Computed values

Ba$_{8}$Pd$_{4}$Te$_{3}$S (C2/m) / HSE06 / enthalpy of mixing ΔH$_{mix}$ from the Imma end members Ba$_{2}$PdS and Ba$_{2}$PdTe: 21.19 meV per atom
Ba$_{8}$Pd$_{4}$TeS$_{3}$ (C2/m) / HSE06 / enthalpy of mixing ΔH$_{mix}$ from the Imma end members Ba$_{2}$PdS and Ba$_{2}$PdTe: 15.58 meV per atom